First-principles data

| Compound | System | Functional | Remark | Result |
|---|---|---|---|---|
| amorphous SiO2 with 4.1 OH groups/nm² | C atom (in a molecule with no bond to the surface; bonded to 2 H and 2 C) of intact adsorbed (3-aminopropyl)triethoxysilane, coverage 0.69 per nm² | PBEsol ΔSCF on r2SCAN+rVV10 geometries | its lab check passed, but had no case like this; one small patch, and a learned potential made the glass; the surface is metastable, as it has a lower form | C 1s core ionization energy (relative to the vacuum level of the surface with no adsorbate, calibrated using one experimental peak) 290.65 eV |
| Ru(0001) slab with H adatoms in threefold fcc sites at full monolayer coverage | C atom (in C4H9O; bonded to 2 H, O and C) of reacted butanal (turned into C4H9O (with H from the slab, on Ru)), coverage 0.99 per nm² | PBEsol ΔSCF on r2SCAN+rVV10 geometries | its lab check passed, but had no case like this; other products may be lower | C 1s core-level binding energy (CLBE, Fermi-level reference, aligned to one measured peak) 285.88 eV |